At the r2SCAN meta-GGA level, Nb6InSn in No. 38 shows a Sn 5s PDOS per atom integrated over occupied states of 1.2, a tin 5s band centre (filled states only, Fermi level at zero) of -8.47 eV, a Sn 5p PDOS per atom integrated over occupied states of 2.9 and a tin 5p band centre (filled states only, Fermi level at zero) of -3.29 eV.

At the r2SCAN meta-GGA level, Rb2Tl2CdF6 in No. 12 shows a Rb 4p PDOS per atom integrated over occupied states of 6.0, a normalized first moment of the occupied Rb 4p projected density of states about the VBM of -8.59 eV, a Tl 6s PDOS per atom integrated over occupied states of 1.8, a normalized first moment of the occupied Tl 6s projected density of states about the VBM of -2.47 eV, a Tl 6p PDOS per atom integrated over occupied states of 0.5 and a normalized first moment of the occupied Tl 6p projected density of states about the VBM of -2.49 eV.

According to r2SCAN meta-GGA, La3Ge2Si4 in No. 12 has a Ge 4p PDOS per atom integrated over occupied states of 2.7, a germanium 4p band centre (filled states only, Fermi level at zero) of -3.58 eV, a Si 3p PDOS per atom integrated over occupied states of 2.7 and a silicon 3p band centre (filled states only, Fermi level at zero) of -3.69 eV.

At the r2SCAN meta-GGA level, TiTaNi14 in No. 123 shows a Ti 3d PDOS per atom integrated over occupied states of 2.9, a titanium 3d band centre (filled states only, Fermi level at zero) of -2.83 eV, a Ta 5d PDOS per atom integrated over occupied states of 4.2, a tantalum 5d band centre (filled states only, Fermi level at zero) of -3.62 eV, a Ni 3d PDOS per atom integrated over occupied states of 8.8 and a nickel 3d band centre (filled states only, Fermi level at zero) of -2.25 eV.